Calculations on YSF (P-6m2) with r2SCAN meta-GGA yield an energy of formation of -3.29 eV per atom.